Task: estimate the r2SCAN result for an O atom (bonded to 1 Ga and 2 Zn; 3.27 Å from the defect) at interstitial H (charge -1; as H on metal; nearest metals Ga at 1.5 Å, Ga at 2.8 Å, Zn at 3.0 Å, Ga at 3.1 Å and Zn at 3.7 Å) in a-InGaZnO4 (low density, 5.24 g/cc) (remark: such values missed their lab check; a learned potential made the glass; usually not the lowest form at this charge).
Answer: nuclear quadrupole coupling constant C_Q of ¹⁷O 4.75 MHz and electric field gradient asymmetry parameter 0.42

Task: estimate the LAK on r²SCAN geometries result for an O atom (bonded to 1 Ga and 3 Zn; 3.81 Å from the defect) at an O vacancy holding one H (charge +1; as H on metal; the missing O was bonded to 1 In and 2 Zn; nearest metals Zn at 1.8 Å, In at 2.0 Å, Zn at 2.8 Å, Zn at 2.9 Å and Zn at 3.0 Å) in amorphous In-Ga-Zn oxide (In:Ga:Zn = 1:1:2) (remark: such values missed their lab check; a learned potential made the glass).
Answer: nuclear quadrupole coupling constant C_Q of ¹⁷O 1.13 MHz

Task: estimate the HSE06 on r²SCAN geometries result for an O atom (bonded to 2 In and 1 Ga at 1.87 to 2.53 Å) in amorphous indium gallium zinc oxide with an atomic ratio of In:Ga:Zn = 2:2:1 (defect-free, quenched sample 5) (remark: such values missed their lab check; a learned potential made the glass).
Answer: nuclear quadrupole coupling constant C_Q of ¹⁷O 3.65 MHz

Task: estimate the HSE06 on r²SCAN geometries result for an O atom (bonded to 1 Ga and 2 Zn; 2.91 Å from the defect) at an O vacancy holding one H (charge -1; as H on metal; the missing O was bonded to 3 Ga; nearest metals In at 1.6 Å, Zn at 1.7 Å, In at 2.6 Å, Ga at 2.7 Å and Zn at 3.9 Å) in amorphous indium gallium zinc oxide with an atomic ratio of In:Ga:Zn = 1:2:1 (remark: such values missed their lab check; a learned potential made the glass; metals trap two of the electrons, and in HSE06 such forms are almost never as stable as charge +1).
Answer: nuclear quadrupole coupling constant C_Q of ¹⁷O 3.97 MHz

Q: What does r2SCAN give for an O atom (bonded to 2 In and 2 Ga; to 1 In and 2 Ga without the defect; 2.94 Å from the defect) at an O vacancy holding one H (charge +1; as H on metal; the missing O was bonded to 3 In; nearest metals In at 2.0 Å, In at 2.2 Å, In at 2.5 Å, Ga at 3.4 Å and In at 3.4 Å) in amorphous oxide of In and Ga in the atomic ratio 1:1 (remark: such values missed their lab check; a learned potential made the glass)?
A: The nuclear quadrupole coupling constant C_Q of ¹⁷O is -2.67 MHz and the electric field gradient asymmetry parameter is 0.48.

Q: What does LAK on r²SCAN geometries give for an O atom (bonded to 2 In and 1 Ga at 1.88 to 2.26 Å) in amorphous indium gallium zinc oxide with an atomic ratio of In:Ga:Zn = 4:2:3 (defect-free, quenched sample 6) (remark: such values missed their lab check; a learned potential made the glass)?
A: The nuclear quadrupole coupling constant C_Q of ¹⁷O is 3.12 MHz.

Task: estimate the LAK on r²SCAN geometries result for an O atom (bonded to 4 In; 3.06 Å from the defect) at interstitial H (charge -1; as a hydroxyl; nearest metals Ga at 2.4 Å, In at 2.8 Å, In at 3.0 Å, In at 3.1 Å and In at 3.1 Å) in amorphous indium gallium zinc oxide with an atomic ratio of In:Ga:Zn = 10:1:1 (remark: such values missed their lab check; a learned potential made the glass; metals trap two of the electrons, and in HSE06 such forms are almost never as stable as charge +1; includes a lasting rearrangement of the glass).
Answer: nuclear quadrupole coupling constant C_Q of ¹⁷O 3.27 MHz

Q: What does HSE06 on r²SCAN geometries give for an O atom (bonded to 3 Ga; 2.89 Å from the defect) at interstitial H (charge -1; as H on metal; nearest metals Ga at 1.7 Å, Ga at 1.8 Å, Ga at 2.6 Å, Ga at 3.2 Å and Ga at 3.4 Å) in amorphous Ga2O3 (remark: such values missed their lab check; a learned potential made the glass; usually not the lowest form at this charge)?
A: The nuclear quadrupole coupling constant C_Q of ¹⁷O is 5.53 MHz.